Formula  Case  Functional  Remark  ΔrE for separately adsorbed species [eV]
dissociation of adsorbed CH2CCC into adsorbed CHCCC and H on Ru(0001)  -  RPBE//rev-vdW-DF2  not checked against measurements  0.00
the reaction N2H4* → 2 NH2* on Mo(110) precovered with 1.7 (CH3)3CN per nm²  1.75 nm² cell  optB88-vdW//rev-vdW-DF2  not checked against measurements  -2.81